Computed values

| Formula | Case | Theory | Remark | Result |
|---|---|---|---|---|
| Si(OEt)4 adsorbed on dried amorphous SiO2, with strained, exposed Si and 1.4 free OH per nm² | coverage 0.69 per nm², intact | RPBE-D3//r²SCAN+rVV10 | the same calculation in r2SCAN+rVV10 missed its lab check; one small patch, and a learned potential made the glass; the surface is metastable, as it has a lower form; at best metastable, as a reacted form is lower in r2SCAN+rVV10 | E_slab+ads − E_slab − E_ads,free -1.62 eV |
| trisilylamine adsorbed on Ir(111), with a quarter layer of O in fcc hollows (2×2) | coverage 0.98 per nm², intact | rev-vdW-DF2 | not checked against measurements; at best metastable, as a reacted form is lower in r2SCAN+rVV10 | E_slab+ads − E_slab − E_ads,free -0.63 eV |
| CH2F2 on clean monoclinic ZrO2(-111) | coverage 0.75 per nm², intact | r²SCAN+rVV10 | not checked against measurements | E_slab+ads − E_slab − E_ads,free -0.84 eV |
| SiMe3(OH) adsorbed on Si(111), with one H on each top Si atom | coverage 0.87 per nm², intact | r²SCAN+rVV10 | not checked against measurements | E_slab+ads − E_slab − E_ads,free -0.27 eV |
| Hacac(ads) on Mo(111) | Hacac: acetylacetone (enol) | r²SCAN+rVV10//rev-vdW-DF2 | the same calculation in rev-vdW-DF2 missed its lab check | chemisorption or physisorption energy (negative if bound) -2.89 eV; formation energy w.r.t. CH4(g) + H2O(g) + H2(g) 3.13 eV |
| Ru(acac)3 adsorbed on Si-precovered Ru(0001) (12.6 Si/nm²) | 1.59 nm² cell, acac: acetylacetonate | r²SCAN+rVV10//rev-vdW-DF2 | the same calculation in rev-vdW-DF2 missed its lab check on clean surfaces; the surface itself rearranges; an adsorbed state may be short-lived; the layer has a lower arrangement that the search missed; the search may have missed a lower arrangement of the layer | chemisorption or physisorption energy (negative if bound) -0.98 eV |
| Me2NNH2 adsorbed on bare Cu(111) | coverage 1.14 per nm², intact | rev-vdW-DF2 | the same calculation in r2SCAN+rVV10 missed its lab check | E_slab+ads − E_slab − E_ads,free -0.91 eV |
| Sn(NMe2)4 adsorbed on bare MgO(100) | coverage 0.71 per nm², intact | ωB97M-V//r²SCAN+rVV10 | not checked against measurements | E_slab+ads − E_slab − E_ads,free -1.84 eV |
| thiophene adsorbed on hydroxylated α-Al2O3(0001), with 15.3 bridging OH per nm² | coverage 0.73 per nm², intact | rev-vdW-DF2//r²SCAN+rVV10 | not checked against measurements | E_slab+ads − E_slab − E_ads,free -0.43 eV |
| GaEt3 adsorbed on chlorinated monoclinic HfO2(-111), with 2.3 terminal Cl and 6.9 bridging Cl per nm² | coverage 0.76 per nm², intact | r²SCAN+rVV10 | not checked against measurements | E_slab+ads − E_slab − E_ads,free -0.72 eV |
| AlH(CH3)F adsorbed on the Al-terminated RuAl(100) surface | - | RPBE//rev-vdW-DF2 | the same calculation in rev-vdW-DF2 missed its lab check | chemisorption or physisorption energy (negative if bound) -1.77 eV; energy of formation from Al(s), CH4(g), HF(g) and H2(g) -1.98 eV |
| Si(OEt)4 adsorbed on Ge(100)-(2×1), with one H on each dimer atom | coverage 0.78 per nm², intact | RPBE-D3//r²SCAN+rVV10 | not checked against measurements | E_slab+ads − E_slab − E_ads,free -0.56 eV |
| Al(CH3O)I2 adsorbed on the Al-terminated Al3Ta(110) surface | - | rev-vdW-DF2 | this method missed its lab check | chemisorption or physisorption energy (negative if bound) -3.08 eV; ΔEf (vs. Al(s), CH4(g), H2O(g), HI(g), H2(g)) -4.51 eV |
| Cr(CO)6 adsorbed at the bare (101) facet of anatase-phase TiO2 | coverage 0.86 per nm², intact | ωB97M-V//r²SCAN+rVV10 | not checked against measurements | E_slab+ads − E_slab − E_ads,free -0.90 eV |
| HI–ScSi(010) adsorption system (scandium/silicon surface termination, Miller indices in the c < a < b setting) | - | optB88-vdW//rev-vdW-DF2 | the same calculation in rev-vdW-DF2 missed its lab check | chemisorption or physisorption energy (negative if bound) -0.73 eV |
| acetylacetonato complex Rh(acac)(CO)2 adsorbed on the (111) face of rhodium | acac: acetylacetonate | RPBE//rev-vdW-DF2 | the same calculation in rev-vdW-DF2 missed its lab check | chemisorption or physisorption energy (negative if bound) -0.67 eV; energy of formation from Rh(s), CH4(g), H2O(g) and H2(g) 9.73 eV |
| 3-hexyne adsorbed on TiN(111), with a full layer of O in the places of the next N | coverage 0.68 per nm², intact | rev-vdW-DF2 | not checked against measurements; an idealized termination; a bond of the surface opens | E_slab+ads − E_slab − E_ads,free -0.65 eV |
| trisilylamine adsorbed on Si0.5Ge0.5(100), with OH on each dimer's Si and H on its Ge, on alternate sides of the row | coverage 0.82 per nm², intact | r²SCAN+rVV10 in VASP | not checked against measurements; one random arrangement of the alloy | E_slab+ads − E_slab − E_ads,free -0.64 eV |
| EtI adsorbed on bare α-MoO3(010) | coverage 0.77 per nm², intact | ωB97M-V//r²SCAN+rVV10 | not checked against measurements | E_slab+ads − E_slab − E_ads,free -0.35 eV |